Calculated properties

[a mean-field microkinetic model on optB88-vdW//rev-vdW-DF2 (worse than guessing on published processes)] thermal ALD of Al3Ta on Al-terminated Al3Ta(110) from Ta((CH3)3CN)(N(CH3)2)3, then Al(CH3CH(CH2)CH3)3, doses: 10 Pa for 2 s then 100 Pa for 10 s, with 5 s purges (remark: this model missed its lab check; growth from the precursor alone may be false; the model has no sink for the precursor's carbon, so any that stays limits growth; saturation is unsure, as dense layers rebuild the surface; the cycles deposit an excess of the co-reactant's metal, with solid AlN favoured; the co-reactant alone keeps depositing its own metal): net Al growth per cycle (200 °C) = 600 atoms/nm², net Ta growth per cycle (200 °C) = 0.00 atoms/nm²